{"compound": "Rb2SiCl6(111) surface", "space_group": "Fm-3m", "system": "against: GaAs", "method": "HSE06, with the vacuum from r2SCAN+rVV10", "ionisation energy calculated with HSE06 [eV]": 7.26, "electron affinity (EA) from the HSE06 hybrid functional [eV]": 2.84}
{"compound": "NaRbO(001) surface", "space_group": "P4/nmm", "method": "HSE06, with the vacuum from r2SCAN+rVV10", "ionisation energy calculated with HSE06 [eV]": 2.10, "electron affinity (EA) from the HSE06 hybrid functional [eV]": -1.72}
{"compound": "mercuric sulfate(010) surface", "space_group": "Pmn2_1", "method": "HSE06, with the vacuum from r2SCAN+rVV10", "ionisation energy calculated with HSE06 [eV]": 8.18, "hybrid-functional (HSE06) electron affinity at the most stable facet [eV]": 4.85}
{"compound": "palladium dioxide(0001) surface", "space_group": "P-3m1", "method": "HSE06, with the vacuum from r2SCAN+rVV10", "ionisation energy calculated with HSE06 [eV]": 8.78, "electron affinity (EA) from the HSE06 hybrid functional [eV]": 6.35}
{"compound": "Tl3LiCl6(110) surface", "space_group": "Fm-3m", "method": "HSE06, with the vacuum from r2SCAN+rVV10", "ionisation energy calculated with HSE06 [eV]": 8.33, "electron affinity (EA) from the HSE06 hybrid functional [eV]": 5.37}
{"compound": "NaMgAs", "space_group": "P4/nmm", "system": "(001) surface", "method": "HSE06, with the vacuum from r2SCAN+rVV10", "ionisation energy calculated with HSE06 [eV]": 3.26, "electron affinity (EA) from the HSE06 hybrid functional [eV]": 1.43}
{"compound": "Al2Cu2SeS3(20-1) surface", "space_group": "C2", "method": "HSE06, with the vacuum from r2SCAN+rVV10", "ionisation energy calculated with HSE06 [eV]": 6.18, "hybrid-functional (HSE06) electron affinity at the most stable facet [eV]": 3.31}
{"compound": "FrSbO3", "space_group": "R-3", "system": "(0001) surface", "method": "HSE06, with the vacuum from r2SCAN+rVV10", "ionisation energy calculated with HSE06 [eV]": 4.70, "hybrid-functional (HSE06) electron affinity at the most stable facet [eV]": 0.36}